PBE0-D3(BJ)/SMD//B3LYP-D4 run on breaking of the Hf–O bond of cluster Hf(OH)₃–OY(OH)₂(H₂O) (model of doped or mixed HfO₂) by H₂O₂ in water without cleaving the O–O bond of H₂O₂, 3 additional explicit water molecules, 1 M etchant, pathway in which the metal first binds the incoming group (remark: this method missed its lab check; includes the metal's uptake of water; the metal may hold too few waters; forms with a further bridge, which can be much lower, were left out) finished: Gibbs energy change ΔG for forming the prereaction complex from the separated reactants at 25 °C = -88.7 kJ mol⁻¹, ΔG at 25 °C from the separated reactants to the first transition state (Hf–O bond formation with hydrogen transfer) = -71.5 kJ mol⁻¹, Gibbs energy change at 25 °C from the separated reactants to the first intermediate (bond uncleaved, metal bearing a new group other than water) = -102.3 kJ mol⁻¹, free energy of the second transition state (2 hydrogen transfers) with respect to the isolated reactants at 25 °C = -97.9 kJ mol⁻¹, ΔG of the second intermediate vs. separated reactants (bond intact, new ligand other than H2O on the metal, 25 °C) = -116.4 kJ mol⁻¹, free energy of the third transition state (Hf-O bond breaking) with respect to the isolated reactants at 25 °C = -55.8 kJ mol⁻¹
PBE0-D3(BJ)/SMD//B3LYP-D4 run on aqueous cleavage of the Si-O bond of Si(OH)3-OGe(OH)3 (a cluster model of SiGe's oxide) by F⁻ with NH4⁺, 3 extra explicit H2O, [preassociated etchant] = 1 M, associative mechanism (remark: this method missed its lab check) finished: Gibbs energy change ΔG for forming the prereaction complex from the separated reactants at 25 °C = -5.8 kJ mol⁻¹, G_rel of the 1st TS (forming Si–F bond, 25 °C, zero at separated reactants) = 33.9 kJ mol⁻¹, ΔG of the adduct intermediate with respect to the separate reactants at 25 °C = 10.8 kJ mol⁻¹, relative free energy of TS2 at 25 °C (Si-O cleavage, separated reactants taken as zero) = 40.8 kJ mol⁻¹, G(product complex) − G(separated reactants) at 25 °C = 6.6 kJ mol⁻¹
ωB97M-V/C-PCM//B3LYP-D4 run on aqueous-phase Mo–N bond scission by F⁻ in the model cluster MoO₂(OH)-NHMoO₂OH for the oxidised surface of molybdenum nitride, 3 additional explicit water molecules, 1 M etchant, pathway in which the metal first binds the incoming group (remark: this method missed its lab check; includes the metal's uptake of water; the metal may hold too few waters; forms with a further bridge, which can be much lower, were left out) finished: Gibbs energy change ΔG for forming the prereaction complex from the separated reactants at 25 °C = -37.6 kJ mol⁻¹, ΔG at 25 °C from the separated reactants to the first transition state (Mo–F bond formation with hydrogen transfer) = -48.6 kJ mol⁻¹, ΔG(INT) relative to isolated reactants (bond unbroken, new metal-bound group other than H₂O, T = 25 °C) = -81.5 kJ mol⁻¹, relative free energy of TS2 at 25 °C (Mo-N cleavage, separated reactants taken as zero) = -46.8 kJ mol⁻¹, G(product complex) − G(separated reactants) at 25 °C = -119.3 kJ mol⁻¹
PBE0-D3(BJ)/SMD//B3LYP-D4 run on hydrolysis of the Si–N bond in the silicon nitride cluster model SiF₃-NHSiH₃ by water in aqueous solution, in neat water with 4 additional explicit waters, associative route (remark: this method missed its lab check) finished: Gibbs energy change ΔG for forming the prereaction complex from the separated reactants at 25 °C = 25.2 kJ mol⁻¹, ΔG for forming the first intermediate, an adduct, from the separate reactants at 25 °C = 9.3 kJ mol⁻¹, Gibbs free energy of the second intermediate (adduct) relative to the separated reactants at 25 °C = 5.9 kJ mol⁻¹, ΔG(separated reactants → H-transfer TS3) at 25 °C = 5.6 kJ mol⁻¹, Gibbs energy ΔG at 25 °C of the third intermediate (an adduct) referenced to infinitely separated reactants = -8.5 kJ mol⁻¹, G(product complex) − G(separated reactants) at 25 °C = -39.9 kJ mol⁻¹
LC-ωPBE-D3(BJ)/SMD//B3LYP-D4 run on reaction in which H₂O₂ in water oxidizes the germanium–tin bond of the GeSn model cluster GeH₂(OH)-SnH₃, explicit solvation by 3 extra waters, 1 molar etchant, oxidation in more than one elementary step (remark: this method missed its lab check) finished: Gibbs energy change ΔG for forming the prereaction complex from the separated reactants at 25 °C = 24.2 kJ mol⁻¹, free energy of activation from the separated reactants to the first transition state at 25 °C (Ge–O bond formation with 2 hydrogen transfers) = 93.9 kJ mol⁻¹, ΔG of the adduct intermediate with respect to the separate reactants at 25 °C = 92.0 kJ mol⁻¹, Gibbs energy at 25 °C of the 2nd TS (forming bond Sn–O, breaking bonds Ge–Sn and O–O) minus that of the separated reactants = 146.0 kJ mol⁻¹, G(product complex) − G(separated reactants) at 25 °C = -343.3 kJ mol⁻¹
ωB97M-V/SMD//B3LYP-D4 run on aqueous-phase oxidation of the Si-Si bond of SiH(OSiH₃)₂-SiH₃ (Si native-oxide cluster model) by H₂O₂ + HCl, 3 extra waters included explicitly, relative to the preassociated etchant at 1 M, single-step oxidation path (remark: this method missed its lab check) finished: Gibbs energy change ΔG for forming the prereaction complex from the separated reactants at 25 °C = 39.5 kJ mol⁻¹, ΔG‡ (separated-reactant reference), 2 Si-O bonds form while Si-Si and O-O break and 3 H transfer, 25 °C = 117.2 kJ mol⁻¹, G(product complex) − G(separated reactants) at 25 °C = -524.5 kJ mol⁻¹
ωB97M-V/SMD//B3LYP-D4 run on rupture of the silicon–oxygen bond of the low-k organosilicate model compound Si(OSiH₃)₂(CH₃)-OSiH₃ by the combined action of H₃PO₄ and H₃O⁺ in an aqueous medium, explicit solvation by 3 extra waters, 1 molar etchant in preassociated form, direct channel, not via an adduct (remark: this method missed its lab check) finished: Gibbs energy change ΔG for forming the prereaction complex from the separated reactants at 25 °C = 31.9 kJ mol⁻¹, free-energy barrier from the separated reactants for forming one Si–O bond and cleaving another Si–O bond with 2 hydrogen transfers at 25 °C = 79.0 kJ mol⁻¹, G(product complex) − G(separated reactants) at 25 °C = 36.8 kJ mol⁻¹
LC-ωPBE-D3(BJ)/SMD//B3LYP-D4 run on Si–N bond-breaking reaction between H₂PO₄⁻ and a cluster mimicking silicon nitride (Si(NH₂)F₂-NHSiH₃) under aqueous conditions, 3 additional explicit H₂O, etchant at 1 mol L⁻¹, associative reaction path (remark: this method missed its lab check) finished: Gibbs energy change ΔG for forming the prereaction complex from the separated reactants at 25 °C = 19.2 kJ mol⁻¹, ΔG at 25 °C from the separated reactants to the first transition state (Si–O bond formation with hydrogen transfer) = 31.0 kJ mol⁻¹, ΔG for forming the first intermediate, an adduct, from the separate reactants at 25 °C = -37.9 kJ mol⁻¹, Gibbs free energy change ΔG on going from the separated reactants to the second TS (Si–O bond formation) at 25 °C = -4.8 kJ mol⁻¹, Gibbs free energy of the second intermediate (adduct) relative to the separated reactants at 25 °C = -22.8 kJ mol⁻¹, ΔG(separated reactants → H-transfer TS3) at 25 °C = -20.5 kJ mol⁻¹